Simulation summary

La2CuAl in Pmm2 by DFT-PBEsol (remark: without LO-TO splitting) → ω$_{max}$(Γ) 249 cm-1
monoclinic K$_{2}$AcSbSe$_{4}$ in P2/m, monoclinic by DSH → calculated direct band gap 2.434 eV
orthorhombic Mg$_{5}$S$_{3}$SeTe in Imm2, orthorhombic, +6.75% [100]/[010] shear strain by DFT-PBEsol → static dielectric constant κ 7
tetragonal Cu$_{2}$HgI$_{4}$ in P$\bar{4}$2m, tetragonal by DFT-PBEsol → θ$_{D}$ from elastic constants 134.3 K
monoclinic Bi$_{2}$AsSeS in C2/m, monoclinic by TM (remark: doubtful: the gap is so narrow that the bands may be inverted) → direction-averaged hole mass m$_{h}$ (harmonic mean) 0.231 m_0
monoclinic VPt$_{2}$Se$_{4}$Te$_{2}$ in C2/m, monoclinic by TPSS (remark: doubtful: it includes the strain energy of another functional's geometry) → E$_{form}$ -0.3 eV/atom
orthorhombic CsNa$_{2}$H$_{2}$F in Immm, orthorhombic by DFT-PBEsol → relative permittivity ε$_{r}$ (electronic contribution, averaged over directions) 2.869, static refractive index n(0) averaged over directions 1.694
rhombohedral Y$_{2}$GaTe in R$\bar{3}$m, rhombohedral, in the La$_{2}$GaTe lattice by DFT-PBEsol → 300 K lattice-scattering resistivity in the basal plane 47.57 μΩ-cm, phonon-induced electrical resistivity in the c direction at 300 K 135.0 μΩ-cm, electron-phonon coupling parameter 0.405, electronic mean free path at T = 300 K 4.818 nm
trigonal Mg$_{3}$CdZn$_{4}$S$_{8}$ in P3m1, trigonal by PBEsol+D3 (remark: doubtful: it includes the strain energy of another functional's geometry) → E$_{form}$ -1.1 eV/atom
rhombohedral CaPb$_{2}$Br$_{6}$ in R$\bar{3}$m, rhombohedral by DFT (LDA) → average volume per atom 32 A^3/atom
tetragonal W$_{2}$VMo$_{3}$Cr$_{2}$ in I4mm, tetragonal by hybrid DFT (HSE06) → longitudinal sound speed in the polycrystalline material 6.279 km s⁻¹, v$_{t}$ (polycrystal) 3.369 km s⁻¹, θ$_{D}$ from elastic constants 462.6 K
trigonal In$_{6}$P$_{3}$AsSb$_{2}$ in P3m1, trigonal, under uniaxial strain of -1.5% in the [1$\bar{1}$00] direction by SG4 → minimum optical phonon frequency ω$_{min}$ at the Γ point (imaginary modes negative) 20.41 cm-1